{"formula": "TaAlLi4O6", "sg": "Amm2, no. 38", "case": "(010) surface plane, 5.2 Å film", "xc": "LDA", "ionisation energy [eV]": 5.5}
{"formula": "Cd2MgO3", "sg": "P3m1, no. 156", "case": "(11-20) surface plane, 3.5 Å film", "xc": "HSE06", "ionisation energy [eV]": 6.5}